DFT results

Formula, Space group, Functional, Result
Y2FeGa3, "P63/mmc, hexagonal", r²SCAN, absolute value of eQV_zz/h at the gallium nucleus 32.9 MHz; highest ν_NQR(Ga) 17.2 MHz
Cu2Cr3SbS8, "R-3m, rhombohedral", r²SCAN, absolute value of eQV_zz/h at the chromium nucleus 7.48 MHz; highest ν_NQR(Cr) 3.75 MHz; EFG Vzz (Sb) 0.28 ×10²¹ V/m²; quadrupole asymmetry parameter for antimony 0.00; absolute value of eQV_zz/h at the antimony nucleus 3.67 MHz; highest ν_NQR(Sb) 1.10 MHz
In2VBr4, Pbam, r2SCAN+U+rVV10, absolute value of eQV_zz/h at the vanadium nucleus 1.16 MHz; highest ν_NQR(V) 0.232 MHz
Hf2VZn, P4/mmm, r²SCAN, absolute value of eQV_zz/h at the vanadium nucleus 3.37 MHz; highest ν_NQR(V) 0.722 MHz; EFG Vzz (Zn) -0.06 ×10²¹ V/m²; quadrupole asymmetry parameter for zinc 0.00; absolute value of eQV_zz/h at the zinc nucleus 0.173 MHz; highest ν_NQR(Zn) 0.052 MHz
MgPtSc2O6, "R-3, rhombohedral", r²SCAN, absolute value of eQV_zz/h at the scandium nucleus 32.8 MHz; highest ν_NQR(Sc) 7.02 MHz; EFG Vzz (O) 10.8 ×10²¹ V/m²; quadrupole asymmetry parameter for oxygen 0.14; absolute value of eQV_zz/h at the oxygen nucleus 6.66 MHz; highest ν_NQR(O) 1.99 MHz
Cs2NbBr5Cl, "I4mm, tetragonal", r2SCAN+rVV10, absolute value of eQV_zz/h at the niobium nucleus 78.1 MHz; highest ν_NQR(Nb) 13.0 MHz; EFG Vzz (Cl) 5.65 ×10²¹ V/m²; quadrupole asymmetry parameter for chlorine 0.00; absolute value of eQV_zz/h at the chlorine nucleus 11.2 MHz; highest ν_NQR(Cl) 5.58 MHz
Ce2GeCl2, P-3m1, r2SCAN+rVV10, absolute value of eQV_zz/h at the chlorine nucleus 2.80 MHz; highest ν_NQR(Cl) 1.40 MHz
Ca2CrWO6, "P-1, triclinic", r2SCAN+U, absolute value of eQV_zz/h at the chromium nucleus 5.66 MHz; highest ν_NQR(Cr) 2.85 MHz; EFG Vzz (W) 12.2 ×10²¹ V/m²; quadrupole asymmetry parameter for tungsten 0.28